[r2SCAN] BaMgAg₄Zn₂ [R-3m, rhombohedral]: width of the hyperbolic region = 0.00 eV, average imaginary part of the interband relative permittivity (800–2500 nm) = 42
[r2SCAN] VW₂Ru₉ [P4/mmm, tetragonal]: width of the hyperbolic region = 0.00 eV, average imaginary part of the interband relative permittivity (800–2500 nm) = 61
[r2SCAN] Sr2Pt4Al3 [Cmce]: width of the hyperbolic region = 0.00 eV, average imaginary part of the interband relative permittivity (800–2500 nm) = 44
[r2SCAN] MgV₄Rh₅ [P4/mmm, tetragonal]: width of the hyperbolic region = 0.00 eV, average imaginary part of the interband relative permittivity (800–2500 nm) = 45
[r2SCAN] tricopper silicide [C2/m, monoclinic]: width of the hyperbolic region = 0.00 eV, average imaginary part of the interband relative permittivity (800–2500 nm) = 27
[r2SCAN] BaPdSn [P21/c]: width of the hyperbolic region = 0.00 eV, average imaginary part of the interband relative permittivity (800–2500 nm) = 29
[r2SCAN] Ag₃Au₃Zn₁₀ [P-62m, hexagonal]: width of the hyperbolic region = 0.00 eV, average imaginary part of the interband relative permittivity (800–2500 nm) = 76
[r2SCAN+rVV10] Ba3Ta2S7 [Cmmm]: width of the hyperbolic region = 0.33 eV, average imaginary part of the interband relative permittivity (800–2500 nm) = 5.7
[r2SCAN] Zr₆NiAu₂ [P-62m, hexagonal]: width of the hyperbolic region = 0.00 eV, average imaginary part of the interband relative permittivity (800–2500 nm) = 48
[r2SCAN] Au3Sn2 [Fdd2]: width of the hyperbolic region = 0.00 eV, average imaginary part of the interband relative permittivity (800–2500 nm) = 83
[r2SCAN] BaZn₂Al₂ [I4/mmm, tetragonal]: width of the hyperbolic region = 0.00 eV, average imaginary part of the interband relative permittivity (800–2500 nm) = 20
[r2SCAN] Hf₄Zr₃In [Immm, orthorhombic]: width of the hyperbolic region = 0.00 eV, average imaginary part of the interband relative permittivity (800–2500 nm) = 45
[r2SCAN] NiPd₂Zn₄ [I4/mmm, tetragonal]: width of the hyperbolic region = 0.00 eV, average imaginary part of the interband relative permittivity (800–2500 nm) = 24
[r2SCAN] Mg₃GaAl [Immm, orthorhombic]: width of the hyperbolic region = 0.00 eV, average imaginary part of the interband relative permittivity (800–2500 nm) = 62
[r2SCAN] α-thorium dicarbide [C2/c, monoclinic]: width of the hyperbolic region = 0.19 eV, average imaginary part of the interband relative permittivity (800–2500 nm) = 12
[r2SCAN] Sc₂Ag [I4/mmm, tetragonal]: width of the hyperbolic region = 0.00 eV, average imaginary part of the interband relative permittivity (800–2500 nm) = 24